Calculations on cubic perovskite YRh3B with r2SCAN meta-GGA yield a magnetic moment of 0.1 μ_B/atom.
With r2SCAN meta-GGA, we obtain for GdCuS2 (P21/c) a calculated density of 6.24 g cm⁻³, a decomposition energy ΔEd (compound minus competing phases) of -24 meV/atom and a cohesive energy (E_coh) of 5.05 eV per atom.